Calculated properties

[r²SCAN] zinc-blende InP, nearest-neighbor Be_In–Mg_In pair, charge state 0 (remark: such values missed their lab check, which had only other elements; one k-point can split like atoms by about 0.3 eV): initial-state shift in P 2p core-electron binding energy (ΔCEBE) from its perfect-crystal value, for a single atom 2.1 Å from the defect center = 0.36 eV, mean P 2p BE shift vs. defect-free bulk in the initial-state approximation (2 atoms 3.1 Å from the defect centre, lower-valued of 2 groups at this distance) = -0.46 eV, mean P 2p BE shift vs. defect-free bulk in the initial-state approximation (2 atoms 3.1 Å from the defect centre, higher-valued of 2 groups at this distance) = -0.24 eV, In 3d binding-energy shift from the defect-free crystal in the initial-state approximation (average of 2 atoms 3.4 Å from the defect center) = -0.18 eV, initial-state shift in P 2p core-electron binding energy (ΔCEBE) from its perfect-crystal value, for a single atom 3.7 Å from the defect center = 0.39 eV, initial-state shift in P 2p core-electron binding energy (ΔCEBE) from its perfect-crystal value, for a single atom 4.4 Å from the defect center = -0.38 eV